Formula & Symmetry & System & Functional & Remark & Result \\
\hline
CrIr$_3$ & Pm$\bar{3}$m & Ir-site Ta ($\mathrm{Ta_{Ir}}$), 1 in 24 & BEEF-vdW & doubtful: it includes the strain energy of another functional's geometry & substitution energy -0.36 eV \\
TiSn$_3$S$_2$Se$_6$ & - & S-site Te ($\mathrm{Te_{S}}$) (next to 2 Sn and 1 Ti) in a sheet, 12.5% Te & HSE06 & - & electron affinity 5.64 eV \\
PtVMoSe$_6$ & Cm & free-standing 2D crystal, 1 layer & vdW-DF-cx & - & work function 5.50 eV \\
Zr$_2$PdAl$_3$ & P6$_3$/mmc & (10$\bar{1}$0) surface, 4.6 Å film & HSE06 & - & density of states within about 0.2 eV of the Fermi level 0.687 states/eV per atom \\